Task: estimate the r2SCAN with semicore states result for an O atom (bonded to 2 Ga and 1 Zn at 1.81 to 2.04 Å) in amorphous oxide of Ga and Zn in the atomic ratio 2:1 (pristine structure from quench run 2) (remark: such values missed their lab check; a learned potential made the glass).
Answer: ¹⁷O NMR quadrupolar coupling parameter C_Q 4.04 MHz

Task: estimate the optB88-vdW//rev-vdW-DF2 result for the surface reaction cyclo[CH2CH2CH2CH2CH2]* → cyclo[CH2CH2CH2CH2CH]* + H* on a CsCl-type RuSi(110) surface terminated by both Ru and Si (remark: the same calculation in rev-vdW-DF2 missed its lab check).
Answer: intrinsic activation energy of the surface step, from the adsorbed reactant 1.14 eV and transition-state energy referenced to the vapor-phase reactant 0.52 eV

Q: What does HSE06 on r2SCAN+rVV10 geometries give for a Pca2_1 ZrO2 (101) slab in vacuum (7 cation layers) (polar axis [001], no adsorbates) (remark: not checked against measurements; includes the effect of the field from its faces' net charge; it may have no barrier to the lower form; only metastable)?
A: The surface excess energy per unit area relative to the parent crystal, averaged over both sides is 1.768 J m⁻² and the ΔE vs. bulk monoclinic (P21/c) is 647.3 meV per cation.

Q: What does HSE06 give for F_i in a-In-Ga-Zn-O (In:Ga:Zn = 3:2:1) (site of a twofold-coordinated fluoride anion at charge -1, F–Ga and F–In distances of 2.04 and 2.21 Å respectively, Fermi energy at the conduction band edge, with respect to ½F2) (remark: a learned potential made the glass; not checked against measurements; one site in one model)?
A: The formation energy in charge state -1 is -2.98 eV.

Q: What does r2SCAN give for an O atom (bonded to 2 Ga and 1 Zn; 3.48 Å from the defect) at an O vacancy (charge +2; the missing O was bonded to 1 In and 2 Ga; nearest metals Ga at 2.2 Å, In at 2.5 Å, Ga at 2.7 Å, Ga at 3.2 Å and In at 3.7 Å) in InGaZnO4 quenched into the amorphous state at 3 K ps⁻¹ (remark: not checked against measurements; a learned potential made the glass; includes a lasting rearrangement of the glass; without the cell's charged background, about 0.2 eV higher per unit of positive charge; with the core hole its sign may differ)?
A: The O 1s binding energy shift in the initial-state approximation, relative to the O mean in the pristine film is 0.61 eV and the O 1s binding energy shift in the initial-state approximation, relative to the same atom without the defect is 0.44 eV.

Task: estimate the PBEsol ΔSCF on r2SCAN+rVV10 geometries result for a surface O atom (bonded to Si, and to W of the adsorbate; 0.4 Å below the adsorbate-free surface's top heavy atom) beside the adsorbed product of the step O-W(NtBu)2(NMe2)* + H2O → O-W(NtBu)2(OH)* + HNMe2 (earlier: W(NtBu)2(NMe2)2 binds at O-H and loses NMe2 as HNMe2) on silanol-terminated SiO2 (α-cristobalite, (101) face) with 4.9 single ≡Si–OH sites per nm² (surface concentration Γ = 0.61 nm⁻²) (remark: its lab check passed, but had no case like this; the product may have lower forms).
Answer: oxygen 1s ionisation energy referred to the adsorbate-free surface's vacuum level after calibration against a single measured line 537.15 eV and binding energy offset of the oxygen 1s photoemission peak from the substrate's own peak -0.79 eV

Task: estimate the optB88-vdW//r2SCAN+rVV10 result for a full inhibitor layer of butanal (bound by butanal → C4H7O* + ½ H2) on pristine W(110) (inhibitor coverage 4.0 nm⁻² (molecules), 1.48 nm² cell) (remark: r2SCAN+rVV10 missed its lab check on layers' densities and losses).
Answer: mean ΔEr per molecule -1.86 eV and reaction energy for returning the most weakly bound molecule to the layer -1.69 eV

Q: What does r2SCAN+rVV10//rev-vdW-DF2 give for the F-transfer step from adsorbed CF2C(O)O to the Ir(111) surface, CF2C(O)O* → CFC(O)O* + F* (remark: the same calculation in rev-vdW-DF2 missed its lab check)?
A: The intrinsic activation energy of the surface step, from the adsorbed reactant is 0.58 eV.

Q: What does r2SCAN+rVV10 give for CF2 adsorbed on Si(100)-(2×1), with one H on each dimer atom (coverage 0.85 per nm², intact) (remark: at best metastable, as a reacted form is lower in r2SCAN+rVV10)?
A: The d_min(F_ads···H_surf), nonbonded is 2.70 Å and the largest change in C-F bond length on adsorption is -0.001 Å.

Task: estimate the HSE06 ΔSCF on r2SCAN+rVV10 geometries result for a C atom (bonded to H and 2 C; C-C 1.40 to 1.41 Å; one of 2 alike) of intact adsorbed ZrCp(NMe2)3 on clean (0001)-oriented α-Al2O3 surface (surface concentration Γ = 0.73 nm⁻²) (remark: its lab check passed, but had no case like this; partly dissociated, with a bond stretched by over 18%; at best metastable, as a reacted form is lower).
Answer: carbon 1s ionisation energy referred to the adsorbate-free surface's vacuum level after calibration against a single measured line 289.56 eV

Q: What does RPBE//rev-vdW-DF2 give for SiH2F2(ads) on Si-terminated TiSi2(111), C54 phase (remark: the same calculation in rev-vdW-DF2 missed its lab check; some starts fell apart, so it may be short-lived)?
A: The adsorption energy, with more negative values meaning stronger binding is 0.18 eV and the reaction energy to form it from the gases HF, SiH4 and H2 is -2.04 eV.

Task: estimate the ωB97M-V with measured sublimation enthalpies result for the reaction 1/2 [RhCl(PF3)2]2(g) + 1/2 H2(g) → Rh(s) + 2 PF3(g) + HCl(g) (remark: this method missed its lab check).
Answer: ΔH_298K for the reaction 0.57 eV

Q: What does r2SCAN+rVV10 give for aniline adsorbed on bare monoclinic HfO2(001) (molecular adsorbate, areal density 0.95 nm⁻²) (remark: the surface is metastable, as it has a lower form)?
A: The Ead (negative values indicate attraction to the surface) is -1.66 eV.

Task: estimate the scalar-relativistic Hartree-Fock result for an isolated neutral Ar–Mn atom pair (lowest-energy state found, with respect to the isolated atoms) (remark: not checked against measurements).
Answer: pair interaction energy at an interatomic distance of 3 Å 0.386 eV, pair interaction energy at an interatomic distance of 3.25 Å 0.236 eV and pair interaction energy at an interatomic distance of 3.5 Å 0.142 eV

Q: What does rev-vdW-DF2 with HSE06 band edges give for a P-on-O substitution in β-Ga2O3 (Wyckoff letter i, multiplicity 4, first shell of 3 Ga, mean neighbour distance 1.87 Å, atoms exchanged with the pure elements) (remark: not checked against measurements)?
A: The defect formation energy with EF halfway between the VBM and CBM is 4.94 eV and the lowest-formation-energy charge state at midgap is 1 e.

Q: What does HSE06-D3(BJ)//r2SCAN+rVV10 give for the etch step *Al + *NH + HCl(g) + H2O(g) → *Al-Cl + *NH-H + H2O(g) (HCl splitting its H-Cl bond over Al and NH, with H2O as the proton's relay) on AlN(10-10), with one F on each top Al and one H on each top N (0.93 nm² cell) (remark: not checked against measurements)?
A: The E_coads (both molecules before reaction, negative when bound) is -1.07 eV, the ΔE (separated reactants → separated products) is 1.57 eV and the energy change on forming the adsorbed products from the separated reactants is 0.96 eV.